Computed values

bare Cu(111) surface, ordered monolayer of the carboxylic acid C7H5F9O2 (R-COOH → RCOO* + ½ H2, R = 1H,1H,2H,2H-perfluorohexyl), Γ = 3.04 molecules nm⁻², 1/cell by rev-vdW-DF2 (remark: this kind of calculation missed its lab check; such tilts were far too large) => tilt of the tails from the surface normal 52 degrees
bare monoclinic HfO2(-111), ordered monolayer of the sulfonic acid C4H10O3S (R-SO3H → RSO3* + H*, R = butyl, H* on a surface anion), 2.29 molecules per nm², 1 per cell by rev-vdW-DF2 (remark: this kind of calculation missed its lab check; such tilts were far too large) => tilt of the tails from the surface normal 77 degrees